First-principles data

HSE06 run on AlO(OH) [Fdd2] finished: magnetic moment per atom = 0.00 μ_B/atom
r2SCAN run on Bi4 Pt1 Rh1 [C2/m], non-spin-polarized finished: formation enthalpy = -0.19 eV per atom